Computed values

PET-MAD-S 1.6 (machine-learned potential) run on Cs2Pb2Cl3Br3 (space group Amm2) finished: volume = 37.8 Å³ per atom